Cl adatom on clean Ta(110), 0.81 adsorbates per nm² / vdW-DF2 / minimum Cl-Ta distance between adsorbate Cl and surface Ta: 2.65 Å